Computed values

freestanding HfO2 membrane with (100) faces and 4 cation layers, derived from the polar oIII polymorph (Pca2_1), polar axis along c, in-plane lattice parameters relaxed, areas refer to the as-cut cell, clean surfaces | one-shot HSE06 on r²SCAN+rVV10 orbitals and geometries (remark: not checked against measurements; the film left that phase as it relaxed, and what it became depends on the search; the k-mesh can miss a band edge) | ionization energy averaged over both surfaces: 9.35 eV | mean electron affinity of the two faces: 3.27 eV | calculated band gap (counting any surface states): 6.09 eV
t-ZrO2 (110) slab in vacuum (P42/nmc, 6 cation layers), Miller indices referred to a 3.6 × 3.6 × 5.2 Å cell, 4 H2O adsorbed per 26 Å² surface cell on each side | one-shot HSE06 on r²SCAN+rVV10 orbitals and geometries (remark: not checked against measurements; some molecules are loosely bound and turn easily; sensitive to the arrangement of H; the k-mesh can miss a band edge) | ionization energy averaged over both surfaces: 7.33 eV | mean electron affinity of the two faces: 1.44 eV | calculated band gap (counting any surface states): 5.89 eV
freestanding Hf0.5Zr0.5O2 membrane with (011) faces and 8 cation layers, derived from the polar oIII polymorph (Pca2_1), polarized along c, alternating planes of hafnium and zirconium, 3 oxygen per 37 Å² of each face exchanged one-to-one for NH | one-shot HSE06 on r²SCAN+rVV10 orbitals and geometries (remark: not checked against measurements; it may have no barrier to the lower form; sensitive to the arrangement of H; only metastable; the k-mesh can miss a band edge) | ionisation energy EI on the P+ side: 4.72 eV | IP on the negative side of the polarization: 5.48 eV | Eea (positively polarised face): 0.74 eV | χ (P⁻ surface): 1.50 eV | calculated band gap (counting any surface states): 3.98 eV